Calculated properties

The (021) surface of Rb2UF6 in Cmcm (ending in F over Rb and 2 F, from the bulk band edges) was studied in HSE06, where its ionization potential (IP) equals 5.28 eV.

Within r2SCAN+rVV10, the (010) face of BaCu2SnSeS3 in P1 (outermost layer a half layer of Ba, subsurface S, from the bulk band edges) is found to have an ionization potential (IP) of 3.55 eV.

Within r2SCAN, the (110) face of alpha-CdP2 (outermost layer Cd, subsurface CdP2, from the bulk band edges) is found to have an ionization potential (IP) of 4.92 eV.

The (130) face of SrYCuSe2S in Cmcm (outermost layer Cu, subsurface SrS, from the bulk band edges) was studied in HSE06, where its ionization potential (IP) equals 4.76 eV.

Within r2SCAN+U, the (0001) face of ilmenite-type ZnMnO3 (outermost layer Zn, subsurface 3 O, from the bulk band edges) is found to have an ionization potential (IP) of 6.41 eV.

The (001) face of Bi4Ru2O11 (bismuth ruthenium oxide) in P-1 (outermost layer a half layer of O, subsurface O, from the bulk band edges) was studied in r2SCAN, where its ionization potential (IP) equals 5.68 eV.

Within HSE06, the (102) face of alpha-AgSbS2 in C2/c (outermost layer S, subsurface S and Ag2Sb2, from the bulk band edges) is found to have an ionization potential (IP) of 6.05 eV.

The (100) surface of MgHg3Te4 in Pmn21 (ending in Hg2Te2 over MgHgTe2, from the bulk band edges) was studied in r2SCAN+rVV10, where its ionization potential (IP) equals 5.24 eV.